DFT results

## Sc₄SbTe₄ (space group C2/m), +1% strain applied along the [001] axis
r²SCAN results
volume: 28.2 Å³/atom

## SbInO₃ (space group Pnma), [010]–[001] shear strain: +1.2%
HSE06 results
computed smallest direct gap: 3.038 eV
energy relative to the unstrained cell: 0.504 meV/atom
shear stress: 0.993 GPa